crystal  symmetry  case  theory  hole effective mass (harmonic mean over directions) [m_0]
hexagonal HfSiC2  P6_3mc, #186  -  LDA  1.098
cubic NaTlCl3  Fm-3m, #225  -  PBE  0.582
trigonal Mg2ZnO3  P-3m1, #164  ε_[0001] = +3%, uniaxial  mBJ  1.351
LaYTa2O8  C2  -  LDA  2.003